Computed values

formula; symmetry; case; functional; remark; result; lab value
Ba2LiAg3InGe3; P-4m2, No. 115; -; GGA-PBEsol; -; "reflectivity R(λ = 589 nm) 53.92 %; 589 nm refractive index 1.493; imaginary part of the refractive index at 589 nm 2.597; 193 nm refractive index 0.995; imaginary part of the refractive index at 193 nm 1.711"; -
Ti4Fe; I4/m; (101) surface, 11.0 Å film; GGA-PBEsol; -; work function Φ 3.35 eV; -
vanadium dioxide; Pbca, No. 61; -; WC; doubtful: it includes the strain energy of another functional's geometry; formation energy per atom -2.51 eV/atom; VO2 (α): formation enthalpy -2.467 eV/atom (298 K)
UAg2Tl2Se4; C2/m, No. 12; -; HSE; -; largest single-site spin moment (m_max) 1.967 μ_B; -
MgY2Rh3; P-3m1; -; GGA-PBEsol; without LO-TO splitting; ω_max(Γ) 265 cm^-1; -
hexagonal Ga2S3; P61; -; DD-RSH-CAM; -; "theoretical max. energy gap near EF 3.512 eV; theoretical gap between the highest occupied and lowest unoccupied levels 3.512 eV"; Ga2S3 (Cc): band gap 3.2 eV
HfZr2PtTe8; P3m1; neutral Zr vacancy (site 2 of 2), 36-atom cell, from the pure elements; optB88-vdW; doubtful: it includes the strain energy of another functional's geometry; ΔEf 5.10 eV; -
SrRh6Sn3As; P-6m2, No. 187; Va_Rh[0] defect (11-fold site), periodic cell with 33 atoms; PBEsol+DMFT; -; "max. long-lived d moment (PM state) 0.051 μ_B; largest instantaneous d-shell magnetic moment 1.172 μ_B"; -
Y4AgZn; P4/mmm, No. 123; (101) slab, 10.2 Å slab; GGA-PBEsol; -; work function Φ 2.97 eV; -
corundum-type vanadium(III) oxide; R-3c, No. 167; P_O defect, site fraction 1/24; HSE; doubtful: the result may owe much to the strain of another method's geometry; mean density of states in a window of roughly ±0.4 eV centred on EF 0.013 states/eV per atom; -
BeTlBr3; C2/m, No. 12; (001) slab, 16.3 Å slab; HISS+SOC; -; theoretical lowest direct band-gap energy E_dir 4.785 eV; -
Ca2AgPdZn; C2/c; -; PET-OMat-S (machine-learned potential); -; formation energy per atom -0.49 eV/atom; -
CuZnP2O7; C2, No. 5; -; GGA-PBEsol; -; largest single-site spin moment (m_max) 0.654 μ_B; -
Hf2Zr3N5; I4/mmm, No. 139; -; HSE; -; mean density of states in a window of roughly ±0.4 eV centred on EF 0.274 states/eV per atom; -
MnFe2Ga; Immm, No. 71; (010) slab, 10.0 Å slab; GGA-PBEsol; -; surface energy σ 2.25 J m⁻²; -
Si8C7Ge; Pmm2, No. 25; -; r2SCAN+D3(BJ); -; mean density of states in a window of roughly ±0.4 eV centred on EF 0.062 states/eV per atom; -
PtAu5Ag4; P4/mmm, No. 123; (110) slab, 8.1 Å slab; HSE; doubtful; mean density of states in a window of roughly ±0.2 eV centred on EF 0.291 states/eV per atom; -
CuHg2BSe4; I-4, No. 82; Ga_B defect, site fraction 1/5; HSE; -; "theoretical max. energy gap near EF 0.713 eV; theoretical gap between the highest occupied and lowest unoccupied levels 0.713 eV"; -
Mg2Ga2S5; P-3m1, No. 164; -; rVV10; -; volume 20.6 Å3/atom; -
Zr2CuP; Amm2, No. 38; Va_P[0] defect, periodic cell with 28 atoms; HSE; -; mean density of states in a window of roughly ±0.4 eV centred on EF 0.535 states/eV per atom; -
Mn2Fe5Co; P3m1, No. 156; (11-20) slab, 4.9 Å slab; GGA-PBEsol; doubtful: the cells may differ in a second way, such as a distortion that only some of them made, so their differences needn't come from the stated change; surface energy σ 3.45 J m⁻²; -
La4InTe3; I4/mmm, No. 139; (100) slab, 6.4 Å slab; r2SCAN+SOC; doubtful: it includes the strain energy of another functional's geometry; surface energy σ 0.53 J m⁻²; -
CsCuSe4; P2_12_12_1, No. 19; Va_Cs[0] defect, 48-atom supercell, elemental reference states; MACE-MPA-0 (machine-learned potential); -; ΔEf 2.62 eV; -
Mg9Si5; P63/m; Zn substituting for Si (site 2 of 3), 1 in 10; GGA-PBEsol; -; substitutional energy 0.63 eV; -
TiIrSi; P31m, No. 157; W_Ti defect, site fraction 1/9; r²SCAN; -; mean density of states in a window of roughly ±0.4 eV centred on EF 0.574 states/eV per atom; -
BaFe2H6; -; film, in (10-11) orientation,, around 9 Å in thickness, indices relative to the ordered structure's axes, outermost H exchanged for Cl; HSE; doubtful: the cells may differ in a second way, such as a distortion that only some of them made, so their differences needn't come from the stated change; work function Φ 4.80 eV; -
Ti2NbSb; -; film, in (110) orientation,, around 10 Å in thickness, indices relative to the ordered structure's axes, outermost Sb exchanged for As; GGA-PBEsol; -; "avg. NN distance rNN 2.727 Å; thickness between the outermost atoms 7.521 Å; nearest-neighbor distance between a substituted site and the rest of the film 2.882 Å"; -
Ba2MgAl2As4; C2/m; neutral O interstitial, 36-atom cell; MVS; -; "theoretical max. energy gap near EF 1.056 eV; theoretical gap between the highest occupied and lowest unoccupied levels 1.056 eV"; -
BaSrCuO3; C2/c, No. 15; -; MACE-MPA-0 (machine-learned potential); -; bulk modulus K 88 GPa; -
Ga2Al2PAs3; Fmm2, No. 42; Va_Al[0] defect, periodic cell with 40 atoms; r²SCAN; -; "mean outward relaxation of the nearest neighbours around the defect -0.169 Å; largest displacement of a host atom 0.248 Å"; -
LiVSi2O6; C2/c, No. 15; (001) slab, 9.9 Å slab; r2SCAN+D3(BJ); -; surface energy σ 1.67 J m⁻²; -
ruthenium monoboride; Immm, No. 71; (010) slab, 9.8 Å slab; r2SCAN+SOC; -; work function Φ 5.48 eV; -